First-principles data

## Hf$_{0.5}$Zr$_{0.5}$O$_2$:Y (Pca2₁, 6.25% cation-site substitution, 1.56% of O sites vacant for charge balance), (001) film, -3% biaxial strain, Hf$_{15}$Zr$_{15}$Y$_2$O$_{63}$ SQS cell, homogeneous polarization switching via Pbcm with O crossing the cation planes
LDA results
remark: the same calculation in r2SCAN+rVV10 missed its lab check; real films switch at far lower fields
intrinsic coercive field from the path's steepest slope (forward): 19.4 MV/cm
intrinsic coercive field from the path's steepest slope (backward): 17.4 MV/cm

## ferroelectric orthorhombic (Pca2_1) Hf$_{0.25}$Zr$_{0.75}$O$_2$ with 6.25% uncompensated oxygen vacancies (per O site), stress-free, one Zr$_{24}$Hf$_8$O$_{60}$ SQS, homogeneous ferroelectric reversal, oxygen shifting across the cation planes via the Pbcm phase
PBEsol results
remark: the same calculation in r2SCAN+rVV10 missed its lab check; real films switch at far lower fields
intrinsic coercive field from the path's steepest slope (forward): 12.6 MV/cm
intrinsic coercive field from the path's steepest slope (backward): 11.6 MV/cm

## Hf$_{0.5}$Zr$_{0.5}$O$_2$ (polar orthorhombic, Pca2_1) co-doped with La on 3.12% and Ga on 3.12% of cation sites, with charge-compensating vacancies on 1.56% of the O sublattice, all stresses relaxed to zero, one SQS model Hf$_{15}$Zr$_{15}$LaGaO$_{63}$, homogeneous (not domain-wall) switching with polar and spacer layers swapped
r²SCAN+rVV10 results
remark: this method missed its lab check; another path to the same state is lower; real films switch at far lower fields
intrinsic coercive field from the path's steepest slope (forward): 12.2 MV/cm
intrinsic coercive field from the path's steepest slope (backward): 13.2 MV/cm

## polar orthorhombic (Pca21) ZrO2 with Lu on 3.12% of the cation sites and Nb on 3.12% of the cation sites, stress-free, one quasi-random Zr30LuNbO64 cell, uniform polarization reversal with the polar and spacer layers swapping roles
PBEsol results
remark: the same calculation in r2SCAN+rVV10 missed its lab check; another path to the same state is lower; real films switch at far lower fields
intrinsic coercive field from the path's steepest slope (forward): 15.2 MV/cm
intrinsic coercive field from the path's steepest slope (backward): 15.2 MV/cm

## polar orthorhombic (Pca21) Hf$_{0.5}$Zr$_{0.5}$O$_2$ with Ge on 6.25% of the cation sites, (001) film, -1% biaxial strain, Hf$_{15}$Zr$_{15}$Ge$_2$O$_{64}$ SQS cell, homogeneous polarization switching via Pbcm with O crossing the cation planes
PBEsol results
remark: the same calculation in r2SCAN+rVV10 missed its lab check; real films switch at far lower fields
intrinsic coercive field from the path's steepest slope (forward): 16.3 MV/cm
intrinsic coercive field from the path's steepest slope (backward): 16.5 MV/cm

## ZrO$_2$:Gd (Pca2₁, 6.25% cation-site substitution, 1.56% of O sites vacant for charge balance), (001) layer under equibiaxial strain of -2%, one Zr$_{30}$Gd$_2$O$_{63}$ special quasi-random cell, domain-wall-free switching with interchange of spacer and polar sublayers
LDA results
remark: the same calculation in r2SCAN+rVV10 missed its lab check; real films switch at far lower fields
intrinsic coercive field from the path's steepest slope (forward): 10.2 MV/cm
intrinsic coercive field from the path's steepest slope (backward): 5.5 MV/cm

## Hf$_{0.5}$Zr$_{0.5}$O$_2$ (polar orthorhombic, Pca2_1) co-doped with Al on 6.25% and Ge on 3.12% of cation sites, with charge-compensating vacancies on 1.56% of the O sublattice, fully relaxed, one Zr$_{15}$Hf$_{14}$Al$_2$GeO$_{63}$ SQS, uniform switching through the tetragonal P4_2/nmc structure
PBEsol results
remark: the same calculation in r2SCAN+rVV10 missed its lab check; the tetragonal structure is distorted; real films switch at far lower fields
intrinsic coercive field from the path's steepest slope (forward): 11.3 MV/cm
intrinsic coercive field from the path's steepest slope (backward): 6.0 MV/cm

## polar orthorhombic (Pca21) ZrO2 with Al on 6.25% of the cation sites and Ta on 6.25% of the cation sites, stress-free, one quasi-random Zr28Al2Ta2O64 cell, uniform polarization reversal through the tetragonal structure
LDA results
remark: the same calculation in r2SCAN+rVV10 missed its lab check; real films switch at far lower fields
intrinsic coercive field from the path's steepest slope (forward): 7.3 MV/cm
intrinsic coercive field from the path's steepest slope (backward): 8.7 MV/cm

## wurtzite Al0.75Sc0.25N with Ge on 18.8% of the cation sites and compensating vacancies on 6.25% of the cation sites, stress-free, one quasi-random Al24Sc12Ge9N48 cell, uniform polarization reversal through the layered hexagonal structure
LDA results
remark: the same calculation in r2SCAN+rVV10 missed its lab check; real films switch at far lower fields
intrinsic coercive field from the path's steepest slope (forward): 15.5 MV/cm
intrinsic coercive field from the path's steepest slope (backward): 16.2 MV/cm

## AlN (wurtzite), B content 16.7% of cation sites, (0001) film with ε$_{xx}$ = ε$_{yy}$ = -2% in the film plane, one Al$_{40}$B$_8$N$_{48}$ SQS supercell, all dipoles reversed together via the layered hexagonal structure
LDA results
remark: the same calculation in r2SCAN+rVV10 missed its lab check; real films switch at far lower fields
intrinsic coercive field from the path's steepest slope (forward): 46.2 MV/cm
intrinsic coercive field from the path's steepest slope (backward): 46.1 MV/cm

## polar orthorhombic (Pca21) ZrO2, (001) film at -2% biaxial strain, uniform polarization reversal with the polar and spacer layers swapping roles
PBEsol results
remark: the same calculation in r2SCAN+rVV10 missed its lab check; real films switch at far lower fields
intrinsic coercive field from the path's steepest slope (forward): 11.8 MV/cm
intrinsic coercive field from the path's steepest slope (backward): 11.8 MV/cm

## polar orthorhombic (Pca21) ZrO$_2$ with Ge on 6.25% of the cation sites, (001) layer under equibiaxial strain of -2%, one Zr$_{30}$Ge$_2$O$_{64}$ special quasi-random cell, domain-wall-free switching with interchange of spacer and polar sublayers
r²SCAN+rVV10 results
remark: this method missed its lab check; real films switch at far lower fields
intrinsic coercive field from the path's steepest slope (forward): 6.8 MV/cm
intrinsic coercive field from the path's steepest slope (backward): 6.8 MV/cm